Simulation summary

RPBE on rescaled r2SCAN geometries predicts that the bound B–vacancy pair, with the vacancy on the Mo site, in molybdenum silicide (MoSi2) (space group I4/mmm) (remark: not checked against measurements) has a log10 of the vacancy concentration per host atom required to trap 50% of the B at 100 °C of -9.8, a log10 of the vacancy concentration per host atom required to trap 50% of the B at 400 °C of -5.9 and a log10 of the vacancy concentration per host atom required to trap 50% of the B at 800 °C of -4.1.

r2SCAN on HSE06 geometries gives a Ti atom occupying a Ga lattice site (Ti_{Ga}) in cubic GaP (charge -1, spin 1, about Td symmetry, nucleus: P with 4 Ga at 2.35 to 2.36 Å, 5.97 Å from the atom with the most spin, mean of 12 alike) an atomic spin population (Voronoi partitioning) of 0.004 electrons.

ωB97X-D3(BJ) gives the reactant complex of the gas-phase protolysis Al(C2H5)2F + HF → Al(C2H5)F2 + C2H6 (singlet) an aluminum–carbon distance for the bond that the reaction cleaves of 1.95 angstrom, a Mayer bond order (MBO) of the Al–C bond cleaved during the reaction of 1.05, a hydrogen–fluorine distance for the bond that the reaction cleaves of 0.96 angstrom, a Mayer bond order (MBO) of the H–F bond cleaved during the reaction of 0.83, an Al–F distance (bond formed in the reaction) of 2.11 angstrom and a Mayer bond order of the new Al–F bond made by the reaction of 0.33.

LAK on r2SCAN geometries gives a Zn atom (bonded to 4 O at 1.91 to 2.12 Å) in a-InGaZnO (In:Ga:Zn = 2:1:1) (pristine, quenched model 8) (remark: such values missed their lab check; a learned potential made the glass; the sign means little, as η is near 1) a C_Q(⁶⁷Zn) of -22.6 MHz.